Simulation summary

tetragonal PbTiO3 (P4mm, #99), neutral antisite lead on the titanium sublattice (Pb_Ti), 30-atom cell, from the pure elements
functional: r²SCAN
remark: doubtful: it includes the strain energy of another functional's geometry
formation energy: 8.30 eV